Within RPBE, O at the symmetric (11-23)[1-100] tilt GB in Ru (hcp) (with 1.21 solute atoms per square nanometre) (remark: the same calculation in r2SCAN missed its lab check) is found to have an energy change on moving the solute from its most stable bulk Ru site to the most stable segregation site (negative if bound) of -1.60 eV.